Computed values

Within r2SCAN+rVV10, a Ta₂N (0001)/LaN (100) stack (remark: this method failed a lab check: work of separation) is found to have a work of interfacial separation of 2.82 J/m².